Task: estimate the DFT-PBEsol result for cubic YTiF$_6$ in #225 (+0.5% (110) biaxial strain).
Answer: total magnetic moment per atom 0.12 μB/atom

Q: What does DFT (LDA) give for tetragonal ordered GeTe$_{0.5}$Se$_{0.5}$ in #123 (+0.5% [110] uniaxial strain)?
A: The E$_{strain}$ is 0.284 meV per atom and the uniaxial normal stress (compression negative) is 0.937 GPa.

Q: What does PBEsol+DMFT give for orthorhombic Rh$_3$Co$_2$ in #65?
A: The theoretical energy band gap is 0.00 eV.

Q: What does v2-sregTM give for monoclinic VTe$_2$ (sheared by +5.4% between the [100] and [010] axes)?
A: The density of electronic states g(E) within roughly 0.2 eV on either side of the Fermi level is 0.537 states/eV per atom.

Task: estimate the BEEF-vdW result for tetragonal Sr$_2$Mg$_5$Si$_3$ in #99.
Answer: cell volume per atom 24.1 Å^3/atom

Q: What does PET-OMat-S (machine-learned potential) give for Fe6Co2MnNi in I4mm (I4mm order with 57% unlike pairs)?
A: The configurational energy relative to the ordered P4mm structure containing 0% unlike pairs is 1.958 meV per atom.

Q: What does DFT-HSE06 give for monoclinic LiAuH$_2$S$_2$ in #6 (at 12 gigapascals)?
A: The theoretical minimum direct band gap is 2.011 eV.

Task: estimate the PET-OMat-S (machine-learned potential) result for V3Cr2Al in P4/mmm (remark: without LO-TO splitting).
Answer: highest optical phonon frequency at Γ 344 cm-1

Task: estimate the DFT-r2SCAN result for Ni2Co5Cu in Cmmm.
Answer: cell volume per atom 10.8 Å^3/atom

Q: What does SevenNet-l3i5 (machine-learned potential) give for orthorhombic SrCaAgN in #63?
A: The cell volume per atom is 23.2 Å^3/atom.

Q: What does PET-MAD-S 1.6 (machine-learned potential) give for SnHgZn2S4 in I-42m (-3% biaxial strain in the (001) plane)?
A: The E$_{strain}$ is 6.473 meV per atom and the mean in-plane stress (negative in compression) is -1.485 GPa.

Task: estimate the DFT-HSE06 result for orthorhombic IrTl$_2$SbO$_8$ in #65.
Answer: largest single-site spin moment (m$_{max}$) 1.197 μ_B

Q: What does DFT-PBEsol give for monoclinic AuCu$_3$Sn$_4$ in #12?
A: The cell volume per atom is 19.4 Å^3/atom.

Task: estimate the MS-PBEl result for cubic Ta$_6$NiAl in #200.
Answer: density of electronic states g(E) within roughly 0.2 eV on either side of the Fermi level 1.331 states/eV per atom

Q: What does rVV10 give for C2HgN2Se2 in P21/c (remark: doubtful)?
A: The direction-averaged hole mass m$_h$ (harmonic mean) is 1.249 mₑ.

Task: estimate the PBEsol+D3 result for beta-Sn.
Answer: theoretical energy band gap 0.00 eV
When it is measured, the band gap is 0 eV (a metal, no gap).

Q: What does DFT-PBEsol give for Ir7Hg in Fm-3m (on the lattice of Ir7In)?
A: The compression modulus is 350 GPa.

Task: estimate the r²SCAN+rVV10 result for layered perovskite K$_2$SrTa$_2$O$_7$ (remark: doubtful: it includes the strain energy of another functional's geometry).
Answer: E$_f$ -3.08 eV per atom

Q: What does PET-OMat-S (machine-learned potential) give for rhombohedral InGa$_6$N$_4$As$_3$ in #160?
A: The cell volume per atom is 17.1 Å^3/atom.

Q: What does MGGAC give for monoclinic SrAuO$_2$ in #12?
A: The theoretical minimum direct band gap is 2.357 eV.

Q: What does DFT-r2SCAN give for rhombohedral Pd$_3$In$_2$Sn$_3$ in #166 (at 20 gigapascals)?
A: The density of electronic states g(E) within roughly 0.2 eV on either side of the Fermi level is 0.333 states/eV per atom.

Task: estimate the DFT-PBEsol result for orthorhombic MnFe$_3$B$_4$ in #25.
Answer: lowest ω$_{opt}$(Γ) (< 0 if imaginary) 179.9 cm-1

Task: estimate the r²SCAN+rVV10 result for PtN2 in Pa-3.
Answer: cell volume per atom 9.3 Å^3/atom

Q: What does r²SCAN+rVV10 give for trigonal MoMnTe$_4$ in #164?
A: The density of electronic states g(E) within roughly 0.2 eV on either side of the Fermi level is 0.424 states/eV per atom, the spin polarization near the Fermi level is 54.54 % and the largest single-site spin moment (m$_{max}$) is 3.551 μ_B.